DFT results

We ran r²SCAN+U on magnesium cobalt manganese oxide (MgCo<sub>3</sub>MnO<sub>8</sub>) [C2, No. 5] and found that its bulk modulus is 116 GPa. When V<sub>2</sub>S<sub>3</sub> (vanadium sesquisulfide) [P2<sub>1</sub>/c, No. 14] is calculated with DFT-r2SCAN, the bulk modulus is 70 GPa. When the Li-Ga compound Li<sub>2</sub>Ga [Cmcm, No. 63] is calculated with DFT-r2SCAN, the bulk modulus is 35 GPa. When SrRh2 [Fd-3m] is calculated with DFT-r2SCAN, the bulk modulus is 118 GPa. When barium telluride (Ba<sub>2</sub>Te<sub>3</sub>) [P-1, No. 2] is calculated with r²SCAN+rVV10, the bulk modulus is 29 GPa. When the Sr-Ga-Sn compound Sr<sub>2</sub>GaSn<sub>2</sub> [C2/m, No. 12] is calculated with DFT-r2SCAN, the bulk modulus is 38 GPa. When the Co-Ni compound Co<sub>7</sub>Ni<sub>3</sub> [Amm2, No. 38] is calculated with DFT-r2SCAN, the bulk modulus is 217 GPa. When the Ca-Sc-Cu compound CaSc<sub>2</sub>Cu<sub>3</sub> [P4/mmm, No. 123] is calculated with DFT-r2SCAN, the bulk modulus is 71 GPa. When zirconium titanium carbide (ZrTi<sub>2</sub>C<sub>3</sub>) [P-3m1, No. 164] is calculated with DFT-r2SCAN, the bulk modulus is 247 GPa. When Cu<sub>2</sub>HgSiSe<sub>4</sub> [I-42m, No. 121] is calculated with DFT-r2SCAN, the bulk modulus is 67 GPa. When SrAgScS3 [P21/m] is calculated with DFT-r2SCAN, the bulk modulus is 58 GPa. We ran DFT-r2SCAN on the Mn-Au-Ga compound Mn<sub>2</sub>AuGa [P4/mmm, No. 123] and found that its bulk modulus is 106 GPa. When γ-brass Ir<sub>2</sub>Zn<sub>11</sub> is calculated with DFT-r2SCAN, the bulk modulus is 123 GPa. When NpB<sub>2</sub> (neptunium diboride) [P6/mmm, No. 191] is calculated with DFT-r2SCAN, the bulk modulus is 160 GPa. We ran r²SCAN+rVV10 on lanthanum indium arsenide (LaInAs) [P4/nmm, No. 129] and found that its bulk modulus is 62 GPa. We ran DFT-r2SCAN on V5Ni4P4 [I4/m] and found that its bulk modulus is 227 GPa. We ran DFT-r2SCAN on weberite-type La<sub>3</sub>TaO<sub>7</sub> [Cmcm, No. 63] and found that its bulk modulus is 149 GPa. We ran DFT-r2SCAN on Sr5Al6 [P-6m2] and found that its bulk modulus is 36 GPa. When LaCoRu2B2 [Cmmm] is calculated with DFT-r2SCAN, the bulk modulus is 205 GPa. When calcium lanthanum nitride (CaLa<sub>2</sub>N) [P-3m1, No. 164] is calculated with r²SCAN+rVV10, the bulk modulus is 39 GPa. We ran DFT-r2SCAN on V12CrGa3 [Pmmm] and found that its bulk modulus is 172 GPa. When Mg8Ni2Pt [C2/m] is calculated with DFT-r2SCAN, the bulk modulus is 55 GPa. When nickel cobalt selenide (NiCoSe<sub>4</sub>) [P2/m, No. 10] is calculated with r²SCAN+rVV10, the bulk modulus is 65 GPa. We ran DFT-r2SCAN on KPbB5O9 [P21/c] and found that its bulk modulus is 30 GPa.